Pd₄Al₅Si₃ in P4̄3m, wavelength: 585, thickness: 10 by PBEsol → 585 nm reflectivity contrast between light polarizations 0 points